First-principles data

formula; symmetry; case; theory; remark; result
ordered Ge0.125Si0.875; P-43m; fluorine interstitial defect (F_i); r2SCAN; with the framework broken; binding energy Eb of one inserted F atom 1.55 eV
Zr3Al3C; Fd-3m; fluorine interstitial defect (F_i); r2SCAN; -; "binding energy Eb of one inserted F atom 3.43 eV; partial atomic volume of a single added F atom 1.4 Å^3; M_tot(host cell + one F atom) − M_tot(host cell) 0.00 Bohr magnetons"
Ti4N5; I4/m; fluorine interstitial defect (F_i); r2SCAN; with one N atom pushed out of its site, with the framework broken; binding energy Eb of one inserted F atom 0.53 eV
ErNi4In; F-43m; interstitial F; r2SCAN; 4f moments left out; "binding energy Eb of one inserted F atom 1.22 eV; partial atomic volume of a single added F atom 13.5 Å^3; M_tot(host cell + one F atom) − M_tot(host cell) 0.77 Bohr magnetons"